Ni2Si (Pnma), antimony impurity atoms dissolved, Δμi ≤ 0 and vacancy E_f ≥ 0 as the only bounds on the rich limits, no limits from other compounds by optB86b-vdW on r2SCAN geometries (remark: not checked against measurements; this route is in doubt) => equilibrium activation energy of diffusion as an interstitial, from its most stable site (Ni-rich) 6.72 eV, equilibrium activation energy of diffusion as an interstitial, from its most stable site (Si-rich) 5.11 eV